Calculated properties

Task: estimate the DFT (LDA) result for BeRu3Ti4 (Im-3m).
Answer: density of states within about 0.4 eV of the Fermi level 0.393 states/eV per atom

Q: What does DFT (PBEsol) give for RbCuZnSe$_2$ (Cmme)?
A: The mean electron effective mass is 0.25 electron masses.

Q: What does rVV10 give for C$_6$N$_6$O$_3$ (P6$_3$/m)?
A: The elastic constant C33 is 22.63 GPa, the elastic constant C44 is 3.52 GPa and the Poisson's ratio (Hill average) is 0.320.

Task: estimate the DFT (PBEsol) result for La3As2Bi (P-3m1).
Answer: calculated band gap 0.00 eV

Q: What does PBEsol+DMFT give for TiPtAg (I4mm)?
A: The calculated band gap is 0.00 eV.

Q: What does HISS give for Mg$_2$AgGaTe$_4$ (I$\bar{4}$2m) (under uniaxial strain of +3% in the [001] direction)?
A: The calculated band gap is 2.56 eV.

Q: What does DFT (r2SCAN) give for Zr$_3$Ti$_3$Ge$_2$Sb (P$\bar{6}$2m) (remark: without LO-TO splitting)?
A: The highest zone-center phonon frequency is 297 cm⁻¹.

Q: What does r2SCAN+D3(BJ) give for 1T-HfSe$_2$ (under uniaxial strain of -1% in the [11$\bar{2}$0] direction)?
A: The mean transverse strain is 0.183 %.